Computed values

Crystal  Symmetry  Functional  Remark  Directionally averaged hole effective mass (harmonic mean) [m0]
BaCaPF  P4/nmm  PBEsol  doubtful  1.459